Simulation summary

With r2SCAN+rVV10, we obtain for AsCa4NTe in Cmcm, No. 63 (absolute temperature 300 K) a cutoff frequency for 50% of the phonon heat transport in 100 nm grains of 79 cm-1 and a cutoff frequency for 90% of the phonon heat transport in 100 nm grains of 443 cm-1.

Calculations on Zr3Pd4Bi4 in I-42m with r2SCAN meta-GGA yield a maximum polar-mode LO frequency ω_LO of 202 cm-1.